First-principles data

When LiPd2Pb (Fm-3m) is calculated with r²SCAN, the states at Fermi level with spin-orbit coupling is 0.41 per eV per atom.
We ran r²SCAN on RhSb2O6 (P4_2/mnm) and found that its states at Fermi level with spin-orbit coupling is 0.22 per eV per atom.
When NaPtIrO6 (P-31c) is calculated with r²SCAN, the states at Fermi level with spin-orbit coupling is 0.45 per eV per atom and the cohesive energy with spin-orbit coupling is 4.13 eV/atom.
When WPtCu (P4/nmm) is calculated with r²SCAN, the states at Fermi level with spin-orbit coupling is 0.39 per eV per atom and the cohesive energy with spin-orbit coupling is 5.69 eV/atom.
We ran r²SCAN on TaNb4Zn (P4/mmm) and found that its states at Fermi level with spin-orbit coupling is 0.94 per eV per atom and its cohesive energy with spin-orbit coupling is 5.76 eV/atom.
We ran r²SCAN on NbNiPt5 (P4/mmm) and found that its states at Fermi level with spin-orbit coupling is 0.67 per eV per atom and its cohesive energy with spin-orbit coupling is 5.64 eV/atom.
We ran r²SCAN on Rh2Pd3Pt2 (P-1) and found that its states at Fermi level with spin-orbit coupling is 1.22 per eV per atom.
We ran r²SCAN on VRu3Ir (P2_1/m) and found that its states at Fermi level with spin-orbit coupling is 0.80 per eV per atom and its cohesive energy with spin-orbit coupling is 6.04 eV/atom.
When Bi2NiCrO6 (P2_1/c) is calculated with r²SCAN+U, the states at Fermi level with spin-orbit coupling is 0.20 per eV per atom.
When Tl2AcNp3O12 (R-3m) is calculated with r²SCAN, the states at Fermi level with spin-orbit coupling is 0.60 per eV per atom.
We ran r²SCAN on CaMgAgSn2 (I-4m2) and found that its states at Fermi level with spin-orbit coupling is 0.21 per eV per atom.
When RbScInTe3 (P2_1/m) is calculated with r²SCAN+rVV10, the states at Fermi level with spin-orbit coupling is 0.25 per eV per atom.
We ran r²SCAN on MgHf4N5 (I4/m) and found that its states at Fermi level with spin-orbit coupling is 0.19 per eV per atom and its cohesive energy with spin-orbit coupling is 6.80 eV/atom.
We ran r²SCAN on TaMo6 (I4/mmm) and found that its states at Fermi level with spin-orbit coupling is 0.38 per eV per atom.
We ran r²SCAN on Mg12PtIn3 (P4/mmm) and found that its states at Fermi level with spin-orbit coupling is 0.39 per eV per atom.
When In2SnBi (Pmmn) is calculated with r²SCAN+rVV10, the states at Fermi level with spin-orbit coupling is 0.44 per eV per atom.
We ran r²SCAN on Nb8Pt (I4/mmm) and found that its states at Fermi level with spin-orbit coupling is 0.78 per eV per atom and its cohesive energy with spin-orbit coupling is 6.43 eV/atom.
We ran r²SCAN on Ti2CoIr2AgAl2 (P-4m2) and found that its states at Fermi level with spin-orbit coupling is 0.56 per eV per atom.
We ran r²SCAN on NiSnGe (F-43m) and found that its states at Fermi level with spin-orbit coupling is 0.35 per eV per atom.
When HfZrPdAg (P4mm) is calculated with r²SCAN, the states at Fermi level with spin-orbit coupling is 0.48 per eV per atom.
We ran r²SCAN on Ta12V (R-3m) and found that its states at Fermi level with spin-orbit coupling is 0.75 per eV per atom and its cohesive energy with spin-orbit coupling is 7.22 eV/atom.
We ran r²SCAN on ordered PdSn0.75Ge0.25 (Pm) and found that its states at Fermi level with spin-orbit coupling is 0.27 per eV per atom.
We ran r²SCAN on Na2Ca2Ta3O10 (I4/mmm) and found that its states at Fermi level with spin-orbit coupling is 0.10 per eV per atom and its cohesive energy with spin-orbit coupling is 6.34 eV/atom.
We ran r²SCAN+U on BiMnSbO6 (P42nm) and found that its states at Fermi level with spin-orbit coupling is 0.15 per eV per atom.